Calculated properties

| Compound | Case | Theory | Remark | Result |
|---|---|---|---|---|
| a-SiO2 (4.1 OH/nm²) | surface O atom (bonded to Si, and to Hf of the adsorbate; 0.4 Å below the adsorbate-free surface's top heavy atom; one of 2 alike) beside the adsorbed product of the step (O)2Hf(NEtMe)2* + H2O → (O)2Hf(NEtMe)(OH)* + HNEtMe (earlier: Hf(NEtMe)4 binds at O-H and loses NEtMe as HNEtMe, then the grafted group loses NEtMe as HNEtMe to another O-H), θ = 0.69 nm⁻² | r2SCAN ΔSCF on r2SCAN+rVV10 geometries | its lab check passed, but had no case like this; one small patch, and a learned potential made the glass; the surface is metastable, as it has a lower form; the product may have lower forms | O 1s binding energy (referenced to the vacuum level of the adsorbate-free surface, calibrated to one measured line) 536.98 eV; O 1s CLS relative to the substrate component -1.22 eV; O 1s initial-state shift vs. the substrate line -0.78 eV; ΔBE_final(O 1s) vs. substrate peak -0.44 eV |
| clean α-Al2O3(0001) surface | surface O atom (bonded to 5 Al; 2.2 Å below the adsorbate-free surface's top heavy atom; one of 3 alike) beside reacted SiH3Cl (split into SiH3 (on O) and Cl (on Al)), θ = 0.73 nm⁻² | r2SCAN ΔSCF on r2SCAN+rVV10 geometries | its lab check passed, but had no case like this; other products may be lower | O 1s binding energy (referenced to the vacuum level of the adsorbate-free surface, calibrated to one measured line) 535.86 eV; O 1s CLS relative to the substrate component 0.52 eV; O 1s initial-state shift vs. the substrate line 0.55 eV; ΔBE_final(O 1s) vs. substrate peak -0.03 eV |
| clean RuO2(110) surface | surface O atom (bonded to 2 Ru; level with the surface's top heavy atom; one of 6 alike) | RPBE ΔSCF on r2SCAN+rVV10 geometries | - | Fermi-referenced O 1s XPS binding energy calibrated to a single measured peak 528.64 eV; O 1s CLS relative to the substrate component -0.90 eV |
| TiN(111), with a full layer of O in the places of the next N, and H on one O in three | surface O atom (bonded to 3 Ti; accepting an H bond from N; 0.1 Å below the adsorbate-free surface's top heavy atom) beside reacted BuNH2 (turned into C4H12N (with H from the slab, with no bond to the surface)), coverage 1.08 per nm² | PBEsol ΔSCF on r2SCAN+rVV10 geometries | its lab check passed, but had no case like this; an idealized termination; other products may be lower; the hole is probably overscreened in this small cell | Fermi-referenced O 1s XPS binding energy calibrated to a single measured peak 530.48 eV |
| pristine monoclinic HfO2(-111) | surface O atom (bonded to 3 Hf, and to Hf of the adsorbate; 0.5 Å below the adsorbate-free surface's top heavy atom; one of 2 alike) beside the adsorbed product of the step Hf(NEtMe)4 → Hf(NEtMe)3* + NEtMe*, θ = 0.76 nm⁻² | HSE06 ΔSCF on r2SCAN+rVV10 geometries | its lab check passed, but had no case like this; the product may have lower forms | O 1s binding energy (referenced to the vacuum level of the adsorbate-free surface, calibrated to one measured line) 535.50 eV; O 1s CLS relative to the substrate component 0.02 eV |
| clean Cu2O(111) surface | surface O atom (bonded to 3 Cu, and to Hf of the adsorbate; 0.3 Å above the adsorbate-free surface's top heavy atom; one of 2 alike) beside the adsorbed product of the step HfCl4 → HfCl3* + Cl*, θ = 0.81 nm⁻² | HSE06 ΔSCF on r2SCAN+rVV10 geometries | its lab check passed, but had no case like this; another termination may be more stable; the surface is metastable, as it has a lower form; the product may have lower forms; less sure, as electrons probably drifted into a level that the hole pulls down | O 1s binding energy (referenced to the vacuum level of the adsorbate-free surface, calibrated to one measured line) 535.81 eV; O 1s CLS relative to the substrate component 0.14 eV |
| ZnO(0001) (wurtzite, hydroxylated, 5.6 bridging OH/nm²) | O atom (bonded to H and C, and to Zn of the surface; donating an H bond to O) of intact adsorbed MeOH, θ = 0.92 nm⁻² | HSE06 ΔSCF on r2SCAN+rVV10 geometries | the slab has an unscreened polarization field; the slab's own field lowers the top's lines by roughly 0.2 eV against the substrate's; a bond of the surface opens | O 1s binding energy (referenced to the vacuum level of the adsorbate-free surface, calibrated to one measured line) 536.02 eV; O 1s CLS relative to the substrate component 2.90 eV |
| bare W(110) | O atom (bonded to C, and to 2 W of the surface) of intact adsorbed CO2, coverage 0.88 per nm² | r2SCAN ΔSCF on r2SCAN+rVV10 geometries | its lab check passed, but had no case like this; at best metastable, as a reacted form is lower | Fermi-referenced O 1s XPS binding energy calibrated to a single measured peak 531.29 eV |
| pristine monoclinic ZrO2(-111) | O atom (bonded to H and C, and to Zr of the surface; donating an H bond to O) of intact adsorbed acetylacetone (enol), θ = 0.75 nm⁻² | PBEsol ΔSCF on r2SCAN+rVV10 geometries | its lab check passed, but had no case like this; at best metastable, as a reacted form is lower | O 1s binding energy (referenced to the vacuum level of the adsorbate-free surface, calibrated to one measured line) 537.83 eV; O 1s CLS relative to the substrate component 2.49 eV |
| bare (001) surface of C54-TiSi2 | O atom (bonded to 2 Si and Ti of the surface) of reacted O3 (split into 3 × O (on Si and Ti)), θ = 0.64 nm⁻² | PBEsol ΔSCF on r2SCAN+rVV10 geometries | its lab check passed, but had no case like this; the thin slab distorts; the surface is metastable, as it has a lower form; other products may be lower | Fermi-referenced O 1s XPS binding energy calibrated to a single measured peak 531.75 eV |
| OH/H-terminated AlN(10-10) (one OH on each top-layer Al, one H on each top-layer N) | surface O atom (bonded to H and Al, and to Mo of the adsorbate; level with the adsorbate-free surface's top heavy atom) beside the adsorbed product of the step O-H* + MoO2Cl2 → O-MoO2Cl* + HCl, θ = 1.08 nm⁻² | r2SCAN ΔSCF on r2SCAN+rVV10 geometries | its lab check passed, but had no case like this; the surface is metastable, as it has a lower form; the product may have lower forms | O 1s binding energy (referenced to the vacuum level of the adsorbate-free surface, calibrated to one measured line) 536.67 eV |
| bare a-InGaZnO4 | surface O atom (bonded to Ga and In, and to Mg of the adsorbate; 0.1 Å below the adsorbate-free surface's top heavy atom) beside intact adsorbed MgCp2, θ = 0.86 nm⁻² | PBEsol ΔSCF on r2SCAN+rVV10 geometries | its lab check passed, but had no case like this; one small patch, and a learned potential made the glass; partly dissociated, with a bond stretched by over 18%; at best metastable, as a reacted form is lower | O 1s binding energy (referenced to the vacuum level of the adsorbate-free surface, calibrated to one measured line) 536.30 eV; O 1s CLS relative to the substrate component 0.22 eV |
| bare cubic TaN(100), distorted | O atom (bonded to H and C, and to Ta of the surface; donating an H bond to O) of intact adsorbed hexafluoroacetylacetone (enol), coverage 0.65 per nm² | RPBE ΔSCF on r2SCAN+rVV10 geometries | its lab check passed, but had no case like this; the thin slab distorts; the surface is metastable, as it has a lower form; the slab is probably too thin, so it may be 0.4 eV off | Fermi-referenced O 1s XPS binding energy calibrated to a single measured peak 533.67 eV |
| orthorhombic Hf0.5Zr0.5O2(100) film on an amorphous SiO2 substrate | mean line of the regular O atoms inside the amorphous SiO2 in a stack | PBEsol ΔSCF on HSE06 geometries | one small model of the interface; the alloy is an ordered stand-in; includes this model's interface dipole | core-level O 1s binding energy (from the valence band maximum of orthorhombic Hf0.5Zr0.5O2, calibrated to one measured line) 530.24 eV |
| clean Si(100)-p(2×2) surface with asymmetric dimers | O atom (in C2F3O2; bonded to C, and to Si of the surface; one of 2 alike) of reacted CF3COOH (split into C2F3O2 (on Si) and H (on Si)), θ = 0.85 nm⁻² | HSE06 ΔSCF on r2SCAN+rVV10 geometries | other products may be lower | O 1s binding energy (referenced to the vacuum level of the adsorbate-free surface, calibrated to one measured line) 536.23 eV |
| hydroxyl-terminated MgO(111) with 13.1 bridging OH groups per square nanometer | O atom (in ClMoO2; bonded to Mo; accepting an H bond from O; one of 2 alike) of the adsorbed product of the step O-H* + MoO2Cl2 → O-MoO2Cl* + HCl, θ = 1.09 nm⁻² | PBEsol ΔSCF on r2SCAN+rVV10 geometries | its lab check passed, but had no case like this; the product may have lower forms; less sure, as electrons probably drifted into a level that the hole pulls down | O 1s binding energy (referenced to the vacuum level of the adsorbate-free surface, calibrated to one measured line) 533.38 eV; O 1s CLS relative to the substrate component 1.01 eV |